compound	space group	functional	calculated VBM–CBM gap [eV]	measured
ZnSbO$_{3}$F	Cm, #8	DFT-HSE06	2.80	-
NiNb7S16	P2/m	DFT-HSE06	0.29	-
Mg$_{38}$GeO$_{40}$	P2/m, #10	DFT-HSE06	6.09	-
Sc$_{2}$Hf$_{3}$Ir$_{3}$Cu$_{2}$Sn$_{2}$Sb$_{3}$	R3m, #160	DFT-r2SCAN	0.40	-
Lu3V7WSiO24	P1	DFT-HSE06	2.58	-
LiGdCu$_{8}$Mg$_{2}$Si$_{4}$Te$_{4}$Se$_{12}$	Pm, #6	HSEsol	1.86	-
Mg3Sc2Hf3O3N5	P4/mmm	DFT-r2SCAN	0.00	-
HgSiSe$_{3}$	Pnma, #62	DFT-r2SCAN	1.51	-
MgSe	P63/mmc	DD-r²SCANH with spin-orbit coupling	3.79	MgSe (zinc blende, F-43m): band gap 4.05 eV (300 K)
SnSO$_{4}$	Pnma, #62	DFT-HSE06	5.60	-
BiNb$_{5}$O$_{15}$	P$\bar{1}$, #2	DFT-HSE06	2.01	-
Ba$_{3}$Cu$_{2}$Se$_{2}$F$_{4}$	I4/mmm, #139	DFT-HSE06	2.72	-